Computed values

r2SCAN+U+rVV10 predicts that CuNpO<sub>2</sub>(TeO<sub>3</sub>)<sub>2</sub> (P-1) has an unsigned on-site spin magnetic moment (Cu, w/ SOC) of 0.69 Bohr magnetons and an unsigned on-site spin magnetic moment (Np, w/ SOC) of 0.90 Bohr magnetons.
r2SCAN+rVV10 gives K<sub>2</sub>ScPuS<sub>4</sub> (P2/m) an unsigned on-site spin magnetic moment (Pu, w/ SOC) of 4.51 Bohr magnetons.